CdLi2Se3SiTe (space group Cm, #8)
functional: PET-OMat-S (machine-learned potential)
bulk modulus B: 32 GPa

Al2AsBP2 (space group I-4m2, #119)
functional: GGA-PBEsol
bulk modulus B: 97 GPa

Ag2AuIn (space group P4/mmm, #123)
functional: MACE-MPA-0 (machine-learned potential)
bulk modulus B: 83 GPa

CaOSrTe (space group P63mc, #186)
functional: SevenNet-l3i5 (machine-learned potential)
bulk modulus B: 41 GPa

CuInS4Si (space group I-4, #82)
functional: GGA-PBEsol
bulk modulus B: 45 GPa

MgTiZn2 (space group Fm-3m, #225)
functional: HSE12
bulk modulus B: 87 GPa

SrGa2Se2Te2 (space group Cccm)
functional: PET-OMAD-S (machine-learned potential)
bulk modulus B: 28 GPa

K4SiCN4 (space group C2/m)
functional: PET-OMat-S (machine-learned potential)
bulk modulus B: 26 GPa

Al2Ga2NbZr (space group Imm2, #44)
functional: HSE06
bulk modulus B: 137 GPa

Tl2In3P3S3 (space group Pm)
functional: GGA-PBEsol
bulk modulus B: 34 GPa

Hf2SSe5Zr (space group Cm, #8)
functional: PET-OMAD-S+D3(BJ) (machine-learned potential)
bulk modulus B: 44 GPa

Al2MgZn4 (space group C2/m, #12)
functional: PET-OMAD-S (machine-learned potential)
bulk modulus B: 71 GPa

CaO6Sc2Sn (space group R3, #146)
functional: MACE-MPA-0 (machine-learned potential)
bulk modulus B: 146 GPa

AgTeTl (space group P-6m2, #187)
functional: MACE-MPA-0 (machine-learned potential)
bulk modulus B: 28 GPa

In3P2Sb (space group P-4m2, #115)
functional: PET-MAD-S 1.6+D3(BJ) (machine-learned potential)
bulk modulus B: 59 GPa

H4In3Te4Tl (space group P1, #1)
functional: rVV10
bulk modulus B: 12 GPa

PtTa4 (space group R-3m, #166)
functional: GGA-PBEsol
bulk modulus B: 229 GPa

AlMoPtW (space group F-43m, #216)
functional: HISS
bulk modulus B: 257 GPa

La3InS (space group Pm-3m)
functional: LDA
bulk modulus B: 60 GPa

Cu3VO3Te (space group R3m)
functional: LDA+U
bulk modulus B: 40 GPa

Ba2CuMoN (space group P4/mmm, #123)
functional: MACE-MPA-0 (machine-learned potential)
bulk modulus B: 45 GPa

MgCdZn4Se2Te4 (space group C222)
functional: GGA-PBEsol
bulk modulus B: 49 GPa

C2NNb6 (space group P312, #149)
functional: MACE-MPA-0 (machine-learned potential)
bulk modulus B: 250 GPa

Fr2NbSeICl4 (space group I4mm)
functional: PET-MAD-S 1.6 (machine-learned potential)
bulk modulus B: 15 GPa

Cu3S2Te2V (space group Cmm2, #35)
functional: r²SCAN
bulk modulus B: 41 GPa

PtSTe3V (space group P3m1, #156)
functional: rVV10
bulk modulus B: 45 GPa

Hg3Mg3S4Te2 (space group P3m1, #156)
functional: MACE-MPA-0 (machine-learned potential)
bulk modulus B: 40 GPa

As2In3Sb (space group Cmc21, #36)
functional: GGA-PBEsol
bulk modulus B: 50 GPa

S3Se2TeZn6 (space group P-4m2, #115)
functional: PET-OMat-S (machine-learned potential)
bulk modulus B: 59 GPa

CuRu3Y2 (space group R-3m, #166)
functional: GGA-PBEsol
bulk modulus B: 164 GPa

PdPtTe10 (space group P-1)
functional: GGA-PBEsol
bulk modulus B: 48 GPa

LaAu4In (space group F-43m)
functional: GGA-PBEsol
bulk modulus B: 117 GPa